DFT results

BEEF-vdW gives HP1-SiS2 (space group P21/c) (remark: doubtful) a mean electron mass of 0.94 electron masses. HSE06 predicts that Ge$_3$N$_8$Si$_3$ (space group #5) has a mean electron mass of 0.39 electron masses. r2SCAN gives B$_2$CaO$_4$ (space group #66) a mean electron mass of 1.17 electron masses. HSE06 predicts that CuAgSbO3 (space group Pc) (at 5 GPa) has a mean electron mass of 2.04 electron masses. r2SCAN+D4 gives C$_6$H$_5$BrN$_2$ (space group #2) (remark: doubtful) a mean electron mass of 7.61 electron masses. TM predicts that C24H22N2O4 (space group P-1) has a mean electron mass of 2.53 electron masses. PBEsol gives La$_2$MgO$_6$Zr (space group #148) ((0001) in-plane biaxial strain of +1.5%, no out-of-plane cell relaxation) (remark: doubtful) a mean electron mass of 2.09 electron masses. r2SCAN+D3(BJ) gives C$_{18}$H$_8$B$_2$N$_4$O$_4$ (space group #2) (at 2 gigapascals) (remark: doubtful: two programs disagree under rVV10) a mean electron mass of 2.15 electron masses. TASK predicts that Ag$_3$F$_7$Ge (space group #160) has a mean electron mass of 0.53 electron masses. LAK predicts that CH$_7$N$_7$O$_4$ (space group #7) (at 4 gigapascals) has a mean electron mass of 2.86 electron masses. HSE06 predicts that NaS (space group Cmce) (+1.5% shear strain between [100] and [010]) has a mean electron mass of 0.62 electron masses. HSE06 gives HgS$_2$Zn (space group #11) a mean electron mass of 0.21 electron masses. PBEsol predicts that CaSe$_3$Sr$_2$ (space group #63) (remark: doubtful) has a mean electron mass of 0.50 electron masses. r2SCAN predicts that F$_3$HLi$_4$ (space group #221) (+1.5% [111] uniaxial strain, lateral dimensions fixed) (remark: doubtful: the differences between the cells may be largely numerical noise or rounding) has a mean electron mass of 1.32 electron masses. rev-vdW-DF2 predicts that HfPtS$_8$Sn$_2$ (space group #156) has a mean electron mass of 0.59 electron masses. PBEsol gives Ca$_3$NP$_2$Y (space group #71) a mean electron mass of 0.24 electron masses. rVV10 gives BF$_{15}$O$_3$Te$_3$ (space group #176) (ε$_{biax}$ = -3% in the (0001) plane) a mean electron mass of 1.06 electron masses. rev-vdW-DF2 gives AuCs (space group #221) a mean electron mass of 0.26 electron masses. r2SCAN+D3(BJ) predicts that MoSe$_4$Te$_2$W$_2$ (space group #156) has a mean electron mass of 0.45 electron masses. PBEsol predicts that LaO$_2$TeY (space group #107) (ε$_{biax}$ = -2.4% in the (001) plane) has a mean electron mass of 5.08 electron masses. MGGAC gives KNaCdSnS4 (space group C2) a mean electron mass of 0.41 electron masses. r2SCAN predicts that Cd$_6$Pb$_2$SSe$_4$Te$_3$ (space group #42) has a mean electron mass of 0.27 electron masses. r2SCAN+rVV10 predicts that CaSrSTe (space group R3m) has a mean electron mass of 0.39 electron masses. rVV10 predicts that C$_7$H$_7$NO$_3$S (space group #2) (remark: doubtful) has a mean electron mass of 2.72 electron masses. LAK predicts that AlAsIn$_2$P$_2$ (space group #156) has a mean electron mass of 0.14 electron masses. LDA predicts that Au2N2C2SO (space group Pm) has a mean electron mass of 0.81 electron masses. r2SCAN gives Al$_2$Se$_2$Te (space group #1) (using the Ga$_2$TeSe$_2$ cell parameters) (remark: doubtful) a mean electron mass of 0.40 electron masses. r2SCAN+D4+SOC predicts that Cu2CdSiS2Se2 (space group C2) (+2.25% shear strain between [100] and [010]) has a mean electron mass of 0.16 electron masses. r2SCAN predicts that zinc-blende SiGe (space group F-43m) (+2% uniaxial strain along [001], other dimensions held) has a mean electron mass of 0.27 electron masses. mBJ predicts that Al$_4$SiSnTe$_2$ (space group #82) (using the Al$_4$SnSiSe$_2$ cell parameters) has a mean electron mass of 0.34 electron masses. HSE06 gives AgLa$_5$S$_8$ (space group #82) (ε$_{biax}$ = -0.8% in the (100) plane) a mean electron mass of 0.69 electron masses. HSE06 gives Cs$_3$NbO$_4$ (space group #44) ((001) in-plane biaxial strain of +1.5%, no out-of-plane cell relaxation) a mean electron mass of 0.55 electron masses.